DFT results

polar orthorhombic (Pca21) ZrO2 with Ho on 18.8% of the cation sites and compensating vacancies on 4.69% of the O sites, σ = 0, Zr26Ho6O61 SQS (one configuration), monodomain, direction 1 = longest axis, direction 3 = +P defined from the fluorite structure
functional: hybrid DFT (HSE06)
remark: not checked against measurements; the polar phase is strongly distorted; a more distorted form of the stress-free polar phase is lower
33 component of the piezoelectric strain tensor d: 0.2 pm/V
31 component of the piezoelectric strain tensor d: 2.0 pm/V
32 component of the piezoelectric strain tensor d: -1.4 pm/V
15 component of the piezoelectric strain tensor d: 4.0 pm/V
24 component of the piezoelectric strain tensor d: 12.0 pm/V
effective thin-film piezoelectric constant d33,f, clamped in plane, along c: 0.15 pm/V

Sr-doped, O-deficient Pca2_1 ZrO2 with Sr on 3.12% of cation sites and O vacancies on 1.56% (charge-compensating) plus 1.56% (uncompensated) of the O sites, σ = 0, Zr31SrO62 SQS (one configuration), monodomain, direction 1 = longest axis, direction 3 = +P defined from the fluorite structure
functional: DFT (r2SCAN)
remark: not checked against measurements
33 component of the piezoelectric strain tensor d: -2.3 pm/V
31 component of the piezoelectric strain tensor d: -2.5 pm/V
32 component of the piezoelectric strain tensor d: -3.3 pm/V
15 component of the piezoelectric strain tensor d: -3.1 pm/V
24 component of the piezoelectric strain tensor d: 8.5 pm/V
effective thin-film piezoelectric constant d33,f, clamped in plane, along c: -4.15 pm/V

Zn0.67Mg0.33O (wurtzite), La content 4.17% of cation sites, compensating cation vacancies 2.08% of cation sites, fully relaxed, single Zn29Mg16La2O48 SQS, single domain
functional: hybrid DFT (HSE06)
remark: the same calculation in r2SCAN+rVV10 missed its lab check
33 component of the piezoelectric strain tensor d: 15.1 pm/V
31 component of the piezoelectric strain tensor d: -6.2 pm/V
15 component of the piezoelectric strain tensor d: -8.3 pm/V
effective thin-film piezoelectric constant d33,f, clamped in plane, along c: 8.56 pm/V

ZnO (wurtzite), Zr content 4.17% of cation sites, compensating cation vacancies 4.17% of cation sites, fully relaxed, single Zn44Zr2O48 SQS, single domain
functional: hybrid DFT (HSE06)
remark: the same calculation in r2SCAN+rVV10 missed its lab check
33 component of the piezoelectric strain tensor d: 11.7 pm/V
31 component of the piezoelectric strain tensor d: -5.4 pm/V
15 component of the piezoelectric strain tensor d: -10.2 pm/V
effective thin-film piezoelectric constant d33,f, clamped in plane, along c: 5.29 pm/V

orthorhombic Pca21 ZrO2 in which Al atoms clustered next to one another take 12.5% of the metal sites and 3.12% of the O atoms are removed to balance the charge, fully relaxed (zero stress), Zr28Al4O62 supercell, single ferroelectric domain, Voigt axes 1 ∥ long lattice vector and 3 ∥ P counted from fluorite
functional: r2SCAN+rVV10
remark: not checked against measurements; uncertain, as one strain is very soft
33 component of the piezoelectric strain tensor d: -6.8 pm/V
31 component of the piezoelectric strain tensor d: -7.0 pm/V
32 component of the piezoelectric strain tensor d: -7.3 pm/V
15 component of the piezoelectric strain tensor d: -4.2 pm/V
24 component of the piezoelectric strain tensor d: 4.9 pm/V

polar Pca2₁ phase of Hf0.5Zr0.5O2 with 9.38 cat.% La and 9.38 cat.% V, σ = 0, Hf13Zr13La3V3O64 SQS (one configuration), monodomain, direction 1 = longest axis, direction 3 = +P defined from the fluorite structure
functional: DFT (PBEsol)
remark: not checked against measurements; the polar phase is strongly distorted; uncertain, as one strain is very soft; functionals disagree widely
33 component of the piezoelectric strain tensor d: -16.9 pm/V

polar Pca2₁ phase of HfO2 with 6.25 cat.% Si and 6.25 cat.% Sn, σ = 0, Hf28Si2Sn2O64 SQS (one configuration), monodomain, direction 1 = longest axis, direction 3 = +P defined from the fluorite structure
functional: DFT (PBEsol)
remark: not checked against measurements; the polar phase is strongly distorted; uncertain, as one strain is very soft
33 component of the piezoelectric strain tensor d: -10.7 pm/V
31 component of the piezoelectric strain tensor d: -21.7 pm/V
32 component of the piezoelectric strain tensor d: 3.2 pm/V
15 component of the piezoelectric strain tensor d: -37.2 pm/V
24 component of the piezoelectric strain tensor d: 18.8 pm/V

polar Pca2₁ phase of HfO2 with 6.25 cat.% Sr and 6.25 cat.% Mo, σ = 0, Hf28Sr2Mo2O64 SQS (one configuration), monodomain, direction 1 = longest axis, direction 3 = +P defined from the fluorite structure
functional: DFT-LDA
remark: not checked against measurements; uncertain, as one strain is very soft
33 component of the piezoelectric strain tensor d: -3.2 pm/V
31 component of the piezoelectric strain tensor d: -3.0 pm/V
32 component of the piezoelectric strain tensor d: -1.6 pm/V
15 component of the piezoelectric strain tensor d: -1.9 pm/V
24 component of the piezoelectric strain tensor d: 9.4 pm/V

polar Pca2₁ phase of Hf0.5Zr0.5O2 with 3.12 cat.% Mg and 6.25 cat.% Ta, σ = 0, Zr15Hf14Ta2MgO64 SQS (one configuration), monodomain, direction 1 = longest axis, direction 3 = +P defined from the fluorite structure
functional: DFT-LDA
remark: not checked against measurements
33 component of the piezoelectric strain tensor d: -3.0 pm/V
31 component of the piezoelectric strain tensor d: -1.5 pm/V
32 component of the piezoelectric strain tensor d: -2.2 pm/V
15 component of the piezoelectric strain tensor d: -1.9 pm/V
24 component of the piezoelectric strain tensor d: 8.4 pm/V
effective thin-film piezoelectric constant d33,f, clamped in plane, along c: -4.21 pm/V

polar Pca2₁ phase of Hf0.5Zr0.5O2 with 3.12 cat.% Al and 3.12 cat.% P, σ = 0, Hf15Zr15AlPO64 SQS (one configuration), monodomain, direction 1 = longest axis, direction 3 = +P defined from the fluorite structure
functional: DFT (PBEsol)
remark: not checked against measurements; uncertain, as one strain is very soft
33 component of the piezoelectric strain tensor d: -1.8 pm/V
31 component of the piezoelectric strain tensor d: -3.9 pm/V
32 component of the piezoelectric strain tensor d: -2.1 pm/V
15 component of the piezoelectric strain tensor d: -4.6 pm/V
24 component of the piezoelectric strain tensor d: 8.4 pm/V

polar Pca2₁ phase of Hf0.5Zr0.5O2 with 6.25 cat.% Ca and 12.5 cat.% Ta, σ = 0, Hf13Zr13Ta4Ca2O64 SQS (one configuration), monodomain, direction 1 = longest axis, direction 3 = +P defined from the fluorite structure
functional: DFT-LDA
remark: not checked against measurements
33 component of the piezoelectric strain tensor d: -3.6 pm/V
31 component of the piezoelectric strain tensor d: -1.3 pm/V
32 component of the piezoelectric strain tensor d: -2.2 pm/V
15 component of the piezoelectric strain tensor d: -1.0 pm/V
24 component of the piezoelectric strain tensor d: 9.7 pm/V
effective thin-film piezoelectric constant d33,f, clamped in plane, along c: -4.89 pm/V

polar orthorhombic (Pca21) HfO2 with Al on 3.12% of the cation sites and P on 3.12% of the cation sites, stress-free, one quasi-random Hf30AlPO64 cell, single domain, axis 1 the long one and 3 along the polarization as counted from fluorite
functional: r2SCAN+rVV10
remark: not checked against measurements; a more distorted form of the stress-free polar phase is lower
33 component of the piezoelectric strain tensor d: -1.6 pm/V
31 component of the piezoelectric strain tensor d: -5.1 pm/V
32 component of the piezoelectric strain tensor d: -2.2 pm/V
15 component of the piezoelectric strain tensor d: -4.0 pm/V
24 component of the piezoelectric strain tensor d: 8.5 pm/V
effective thin-film piezoelectric constant d33,f, clamped in plane, along c: -3.78 pm/V

Mg-doped, O-deficient Pca2_1 HfO2 with Mg on 3.12% of cation sites and O vacancies on 1.56% (charge-compensating) plus 3.12% (uncompensated) of the O sites, σ = 0, Hf31MgO61 SQS (one configuration), monodomain, direction 1 = longest axis, direction 3 = +P defined from the fluorite structure
functional: DFT (PBEsol)
remark: not checked against measurements
33 component of the piezoelectric strain tensor d: -2.7 pm/V
31 component of the piezoelectric strain tensor d: -2.1 pm/V
32 component of the piezoelectric strain tensor d: -1.8 pm/V
15 component of the piezoelectric strain tensor d: -2.6 pm/V
24 component of the piezoelectric strain tensor d: 7.6 pm/V
effective thin-film piezoelectric constant d33,f, clamped in plane, along c: -3.95 pm/V

polar Pca2₁ phase of Hf0.5Zr0.5O2 with 3.12 cat.% Y and 3.12 cat.% P, σ = 0, Hf15Zr15YPO64 SQS (one configuration), monodomain, direction 1 = longest axis, direction 3 = +P defined from the fluorite structure
functional: r2SCAN+rVV10
remark: not checked against measurements
33 component of the piezoelectric strain tensor d: -1.9 pm/V
31 component of the piezoelectric strain tensor d: -3.1 pm/V
32 component of the piezoelectric strain tensor d: -2.4 pm/V
15 component of the piezoelectric strain tensor d: -2.2 pm/V
24 component of the piezoelectric strain tensor d: 7.9 pm/V
effective thin-film piezoelectric constant d33,f, clamped in plane, along c: -3.73 pm/V

polar o-HfO2 co-doped with cation-site Y (3.12%) and anion-site H (1.56%), σ = 0, Hf31YO63H SQS (one configuration), monodomain, direction 1 = longest axis, direction 3 = +P defined from the fluorite structure
functional: hybrid DFT (HSE06)
remark: not checked against measurements
33 component of the piezoelectric strain tensor d: -1.6 pm/V
31 component of the piezoelectric strain tensor d: -3.7 pm/V
32 component of the piezoelectric strain tensor d: -1.5 pm/V
15 component of the piezoelectric strain tensor d: -3.2 pm/V
24 component of the piezoelectric strain tensor d: 5.3 pm/V
effective thin-film piezoelectric constant d33,f, clamped in plane, along c: -3.05 pm/V

Ca and Sn co-doped wurtzite GaN (4.17% and 4.17% of cation sites, respectively), fully relaxed, single Ga44Ca2Sn2N48 SQS, single domain
functional: r2SCAN+rVV10
remark: this method missed its lab check
33 component of the piezoelectric strain tensor d: 3.4 pm/V
31 component of the piezoelectric strain tensor d: -1.7 pm/V
15 component of the piezoelectric strain tensor d: -3.8 pm/V
effective thin-film piezoelectric constant d33,f, clamped in plane, along c: 2.45 pm/V